Compound & Symmetry & System & Theory & Work function Φ [eV] & expt. \\
\hline
Fe₅Al₄Si & P4/mmm, #123 & (001) face, Fe termination above Al and Fe & r2SCAN & 4.30 & - \\
SrCu3Ru4O12 & Im-3 & (110) surface, ending in 2 O over Cu2Ru2O2 & r2SCAN & 5.16 & - \\
Hf₂TiIr₂In₃ & Amm2, #38 & (011) face, In termination above Ir and Hf & r2SCAN & 4.56 & - \\
ErOs₂ & P6₃/mmc, #194 & (10-10) face, Er₂Os termination above 2 Os & r2SCAN & 3.27 & - \\
BaRh₂Si₂ & P2₁/c, #14 & (110) face, Ba termination above BaSi & r2SCAN & 2.54 & - \\
HoAgPb & P6₃mc, #186 & (0001) face, Ag termination above Pb & r2SCAN & 4.73 & - \\
TaNi2 & I4/mmm & (001) surface, ending in Ni over Ta & r2SCAN & 5.12 & - \\
RhAu2Zn3 & P4/mmm & (101) surface, ending in Zn over Au & r2SCAN & 4.57 & - \\
Mo5SiB2 & I4/mcm & (101) surface, ending in Mo over Si & r2SCAN & 4.00 & - \\
GdCuAs₂ & P4/nmm, #129 & (001) face, Gd termination above As & r2SCAN & 2.98 & - \\
Ni₂O(PO₄) & I4₁/amd, #141 & (103) face, O termination above Ni and O & r2SCAN & 6.61 & - \\
Ba₃CrN₃ & P6₃/m, #176 & (10-10) face, Ba termination above N & r2SCAN & 2.32 & - \\
CaRhIn₄ & Pmma, #51 & (101) face, In termination above Ca & r2SCAN & 4.10 & - \\
WCo₇ & P-6m2, #187 & (10-11) face, 2 Co termination above 2 Co and WCo & r2SCAN & 4.58 & - \\
SrPdPt & Imma, #74 & (001) face, half a layer of Sr termination above 2 Pt & r2SCAN & 3.01 & - \\
YbSn & P4/mmm, #123 & (001) face, half a layer of Yb termination above Sn & r2SCAN & 2.61 & - \\
Ag₂HgGeTe₃S & Cm, #8 & (110) face, half a layer of Te termination above Ag & r2SCAN+rVV10 & 5.51 & - \\
Ti₅Si₃ & I4/mcm, #140 & (101) face, half a layer of Si termination above Ti & r2SCAN & 4.01 & Ti5Si3 (P63/mcm): work function = 3.71 eV \\
Nd₅Ga₃ & I4/mcm, #140 & (001) face, half a layer of Ga termination above 2 Nd & r2SCAN & 3.52 & - \\
Zr₃Zn₃C & Fd-3m, #227 & (111) face, Zn₃C termination above Zn & r2SCAN & 4.56 & - \\
Sc3GeS2 & Immm & (001) surface, ending in ScS over ScGe & r2SCAN & 2.62 & - \\
NbGa₂Al & I-4m2, #119 & (001) face, NbGa termination above GaAl & r2SCAN & 4.39 & - \\
B2 TaRu & Pm-3m & (100) surface, ending in Ta over Ru & r2SCAN & 4.16 & - \\
LaGa2Al2 & I4/mmm & (001) surface, ending in half a plane of La over Ga & r2SCAN & 2.64 & - \\
LaNi3In6 & Pmmn & (011) surface, ending in La over In & r2SCAN & 3.62 & - \\
Nb3Te4 & P63/m & (11-20) surface, ending in Te over Nb (out of NbTe2), NbTe (out of NbTe2) and Te & r2SCAN+rVV10 & 4.17 & - \\
Ca₂Rh₅B₄ & Fmmm, #69 & (010) face, Ca₂Rh termination above 2 B & r2SCAN & 3.70 & - \\
EuMn2As2 & P-3m1 & (10-12) surface, ending in Eu over Mn & r2SCAN & 2.64 & - \\
Y2Ni3Si5 & Ibam & (101) surface, ending in Ni over Si & r2SCAN & 4.14 & - \\
anti-Th3P4-type La₄Sb₃ & - & (100) face, half a layer of La termination above Sb & r2SCAN+rVV10 & 2.56 & - \\
Pd₅SnAs & P4/mmm, #123 & (112) face, 2 Pd termination above PdSnAs & r2SCAN & 4.75 & - \\
TmCd₂ & P6/mmm, #191 & (10-11) face, Cd termination above Tm & r2SCAN & 3.76 & - \\